Task: estimate the r²SCAN result for cubic ReMoO6 (space group Fm-3m).
Answer: E_f -1.89 eV/atom

Q: What does r2SCAN+rVV10 give for monoclinic Sr2Sb2O2S3 (space group C2/c)?
A: The E_f is -1.75 eV/atom.

Task: estimate the optB86b-vdW result for Zn2GeSe4 (space group I-42m).
Answer: E_f -0.48 eV/atom

In experiments on P4S2 (phase not stated), the formation enthalpy is -104 kJ/mol (298 K).
Q: What does HSE06+D3 give for orthorhombic P2S (space group Cmcm)?
A: The E_f is 0.00 eV/atom.